{"formula": "tetragonal Hf2FePtSb2", "sg": "I-42d, no. 122", "xc": "r2SCAN shifted to the HSE06 gap", "n(0)": 3.97, "ε∞": 15.8, "n at 589 nm": 5.34, "long-wavelength birefringence": 0.043, "589 nm birefringence": 0.064, "direct-transition absorption onset at α = 1 × 10⁴ cm⁻¹ [eV]": 2.08}
{"formula": "cubic TbCu3Fe4O12", "sg": "Im-3, no. 204", "xc": "r2SCAN+U shifted to the HSE06 gap", "remark": "4f levels left out", "n(0)": 2.83, "ε∞": 7.99, "n at 589 nm": 4.03, "direct-transition absorption onset at α = 1 × 10⁴ cm⁻¹ [eV]": 2.07, "calculated optical absorption onset relative to Eg [eV]": 0.00, "direct-transition absorption onset at α = 10 × 10⁴ cm⁻¹ [eV]": 2.20}
{"formula": "monoclinic CsRbMoS4", "sg": "P2_1/m, no. 11", "xc": "r2SCAN+rVV10 shifted to the HSE06 gap", "n(0)": 2.26, "ε∞": 5.11, "n at 589 nm": 2.52, "long-wavelength birefringence": 0.051, "589 nm birefringence": 0.096, "direct-transition absorption onset at α = 1 × 10⁴ cm⁻¹ [eV]": 2.61}
{"formula": "monoclinic barium metavanadate", "sg": "C2/m, no. 12", "xc": "r2SCAN shifted to the HSE06 gap", "n(0)": 1.93, "ε∞": 3.74, "n at 589 nm": 1.99, "long-wavelength birefringence": 0.145, "589 nm birefringence": 0.147, "Abbe number": 23}